With r2SCAN, we obtain for Ru2NiScB (P4/mmm, #123) a magnetic moment of 0.05 Bohr magnetons per atom. With r²SCAN+rVV10 shifted to the HSE06 gap, we obtain for C15H9N3O2 (P-1, #2) a refractive index at 589 nm in a direction 21° from the a axis of 1.57, a refractive index n at 33° from [010] (λ = 589 nm) of 2.17 and a refractive index (589 nm, 38° from c) of 2.44. With HSE06, we obtain for CuNaO (I4/mmm, #139) a computed min. direct gap of 2.81 eV and a computed band gap with SOC of 2.67 eV. Calculations on C12H10BrCuN6 (P-1, #2) with r²SCAN+rVV10 yield a hull distance of 255 meV atom⁻¹, a cohesive energy of 4.98 eV/atom and a crystal density of 2.06 g/cm3. Calculations on Ga2RuPa (P2_1/m, #11) with r2SCAN yield a perceptual lightness L* of 79, a CIELAB red-green coordinate a* of -2, a b* value of 2 and a CIELAB chroma C* of 3. Calculations on HfZr2Si2 (P4/mbm) with r2SCAN yield a shear modulus of elasticity of 99.9 GPa, a modulus of elasticity in tension of 243 GPa, a transverse contraction ratio of 0.21, a crystal density of 7.50 g/cm3, a bulk modulus −V(∂P/∂V) of 141 GPa and a universal anisotropy index A^U of 0.28. Calculations on Cs4Ge2S7 (C2/c, #15) with r²SCAN+rVV10 yield an average Bader volume of Cs of 38.7 Å³, an average Bader volume of Ge of 13.4 Å³ and an average Bader volume of S of 34.1 Å³. Calculations on matlockite-type SrBrF with r²SCAN + SOC yield a SO split-off energy of 0.50 eV, a spin splitting of the valence band of 0.00 meV, a valence-band spin-splitting constant of 0.00 eV Å, a spin-orbit-induced spin splitting in the conduction band of 0.00 meV and a conduction band spin splitting parameter α_c of 0.00 eV Å. With r2SCAN, we obtain for Pt2AuZn6 (Immm) a Pt 5d electron count per atom (filled states) of 9.5, a DOS-weighted average of E − E_F over occupied Pt 5d states of -3.32 eV, an Au 5d electron count per atom (filled states) of 9.8, a DOS-weighted average of E − E_F over occupied Au 5d states of -5.08 eV, a Zn 3d electron count per atom (filled states) of 10 and a DOS-weighted average of E − E_F over occupied Zn 3d states of -7.30 eV. With HSE06, we obtain for AlAm2H7 (C2/c, #15) a computed E_gap of 0.85 eV. Calculations on half-Heusler ScPtSb (F-43m) with r2SCAN yield a cell volume per atom of 21.4 A^3/atom. With r2SCAN, we obtain for FeNb2Si2 (C2/m, #12) an average Bader volume of Nb of 14.5 Å³, an average Bader volume of Fe of 12.4 Å³ and an average Bader volume of Si of 15.0 Å³.